{"compound": "Ba2Pd6GeSb", "space_group": "C2/m", "method": "r2SCAN", "average volume of barium atoms by Bader partitioning [Å^3]": 26.9, "average volume of palladium atoms by Bader partitioning [Å^3]": 22.2, "average volume of germanium atoms by Bader partitioning [Å^3]": 17.3, "average volume of antimony atoms by Bader partitioning [Å^3]": 25.8}